Calculations on Pnma CoB(001) on P63/mmc V2AlC(0001) with r2SCAN+rVV10 yield an ideal work of separation (W_sep) of 5.26 J m⁻², a shortest distance across the interface of 2.07 Å and a CPD of 0.0593 eV.